DFT results

Calculations on the gas-phase dissociation GaMe(hfac)⁻ → Ga(hfac)⁻ + CH3 (hfac: hexafluoroacetylacetonato) with ωB97M-V//ωB97X-D3(BJ) (remark: not checked against measurements; a ground state's spin is unsure) yield a D(0 K) of 1.15 eV.